DFT results

* SnGe2Si2 (Imm2), neutral Ge-on-Sn antisite (site 2 of 2), 30-atom cell: r²SCANh calculated widest gap near the Fermi level 0.718 eV, calculated gap between filled and empty levels 0.718 eV
* Hf2TiMoN2 (Amm2), (010) surface, 3.7 Å film: r2SCAN surface energy 2.72 J/m2
* Bi₃Mg₄ (I-43d), neutral bismuth antisite on the magnesium site, bismuth-rich, 28 atoms/cell: LDA (remark: doubtful: it includes the strain energy of another functional's geometry) formation energy 0.16 eV
* CuBr₂ (cupric bromide) (C2/m), nanosheet, 3 ML: rev-vdW-DF2 mean distance to the nearest neighbour 2.419 Å, height between the outermost atoms 14.95 Å, mean spacing of the layers 5.988 Å
* IrBa₂O₆ (Fm-3m), neutral vacancy on the barium sublattice, 72 atoms per supercell: HSE06 density of states within about 0.4 eV of the Fermi level 0.490 states/eV per atom
* ordered AlGaSe₀.₂₅S₀.₂₅Te₂.₅ (P1): PET-OMAD-S (machine-learned potential) bulk modulus 27 GPa
* HfSrP₂ (R3m): PBEsol lowest optical phonon at the zone centre (negative if imaginary) 95.54 cm⁻¹
* NiIr₂Fe (100) (I-4m2), t_film = 3.6 Å: PBEsol density of states within about 0.2 eV of the Fermi level 1.254 states/eV per atom, spin polarisation near the Fermi level -16.32 %, largest spin moment on one atom 2.969 μB
* KHS (Cmcm), As substituting for S, 1 in 8: BEEF-vdW net spin moment of the cell 1 μB, largest spin moment on one atom 0.366 μB
* MoAlB4 (Immm), F substituting for B, 1 in 16: r²SCAN+SOC density of states within about 0.4 eV of the Fermi level 0.245 states/eV per atom
* Bi₆Ag₁₃Mn₂O₁₈ (R3m), near configuration: LDA (remark: doubtful: it includes the strain energy of another functional's geometry) interaction energy of the pair (negative for attraction) 1.041 eV
* beta-Y2Si2O7 (C2/m), W substituting for Si, 1 in 6: HSE06 lattice constant a 6.821 Å, lattice constant b 9.078 Å, lattice constant c 4.865 Å, mean distance from the doped site to its 4 nearest neighbours 1.909 Å, change in volume per atom 3.071 %